Task: estimate the DFT-r2SCAN result for W at the Σ11 (332)[1-10] STGB in bcc Mo (substituting for Mo 0.7 Å from the boundary plane, one solute atom per 0.93 nm²) (remark: this method missed its lab check).
Answer: E_seg relative to a substitutional site in bulk Mo (negative if bound) 0.14 eV